DFT results

the reaction CH2C* → CHC* + H* on Si-terminated Mo3Si(110) was studied in rev-vdW-DF2, where its C–H distance in the transition state, breaking bond equals 1.67 Å, its magnitude of the imaginary frequency at the transition state in the rigid-slab approximation equals 835 1/cm, its transition-state net Bader charge of the adsorbate equals -1.83 e and its zero-point energy correction to the forward activation energy equals -0.16 eV. Within rev-vdW-DF2, the reaction CH3C(O)O* → CH2C(O)O* + H* on Rh(111) is found to have a C–H distance in the transition state, breaking bond of 1.48 Å, a magnitude of the imaginary frequency at the transition state in the rigid-slab approximation of 859 1/cm, a transition-state net Bader charge of the adsorbate of -0.64 e and a zero-point energy correction to the forward activation energy of -0.18 eV. Within rev-vdW-DF2, transfer of one H atom from adsorbed cyclo[CH2CH2CH2CH2CH] to the surface, giving cyclo[CH2CH2CH2CHCH]*, on the silicon-terminated (10-12) facet of NbSi2 is found to have a C–H distance in the transition state, breaking bond of 1.73 Å, a magnitude of the imaginary frequency at the transition state in the rigid-slab approximation of 812 1/cm, a transition-state net Bader charge of the adsorbate of -1.08 e and a zero-point energy correction to the forward activation energy of -0.17 eV. Within rev-vdW-DF2, CH2C(ads) → CHC(ads) + H(ads) on HfSi(210) (Si termination, b < c < a setting) is found to have a C–H distance in the transition state, breaking bond of 1.67 Å, a magnitude of the imaginary frequency at the transition state in the rigid-slab approximation of 927 1/cm, a transition-state net Bader charge of the adsorbate of -1.82 e and a zero-point energy correction to the forward activation energy of -0.17 eV. the reaction (EtCp)* → cyclo[C(CHCH3)CHCHCHCH]* + H* on Ru/Si-terminated CsCl-type RuSi(110) was studied in rev-vdW-DF2, where its C–H distance in the transition state, breaking bond equals 1.67 Å, its magnitude of the imaginary frequency at the transition state in the rigid-slab approximation equals 449 1/cm, its transition-state net Bader charge of the adsorbate equals -0.28 e and its zero-point energy correction to the forward activation energy equals -0.17 eV. transfer of one H atom from adsorbed cyclo[C(CH2CH3)CH2CH2CH2CH2] to the surface, giving cyclo[C(CH2CH3)CH2CH2CH2CH]*, on the silicon-terminated (111) facet of CoSi2 was studied in rev-vdW-DF2, where its C–H distance in the transition state, breaking bond equals 1.64 Å, its magnitude of the imaginary frequency at the transition state in the rigid-slab approximation equals 403 1/cm, its transition-state net Bader charge of the adsorbate equals -0.32 e and its zero-point energy correction to the forward activation energy equals -0.20 eV. Within rev-vdW-DF2, Ta(CH3)2* → Ta(CH2)(CH3)* + H* on the Si-terminated TaSi2(10-12) surface (remark: the barrier may be too low, as DFT didn't follow the whole path) is found to have a C–H distance in the transition state, breaking bond of 1.77 Å, a magnitude of the imaginary frequency at the transition state in the rigid-slab approximation of 740 1/cm, a transition-state net Bader charge of the adsorbate of 0.02 e and a zero-point energy correction to the forward activation energy of -0.14 eV. Within rev-vdW-DF2, the surface reaction C5H5* → cyclo[CCHCHCHCH]* + H* over Co(0001) is found to have a C–H distance in the transition state, breaking bond of 1.81 Å, a magnitude of the imaginary frequency at the transition state in the rigid-slab approximation of 769 1/cm, a transition-state net Bader charge of the adsorbate of -0.65 e and a zero-point energy correction to the forward activation energy of -0.18 eV.